Computed values

Within HSE, Sc2ZrO5 in Cmc21 is found to have a computed band gap of 6.18 eV. K3Sc(BO3)2 in #164 was studied in r2SCAN0, where its computed band gap equals 5.50 eV. Within HSE, PbDy2Te4 in P2/m (remark: 4f levels left out) is found to have a computed band gap of 1.71 eV. Within r2SCANh, DyO(NO3) in #54 (remark: 4f levels left out) is found to have a computed band gap of 4.36 eV.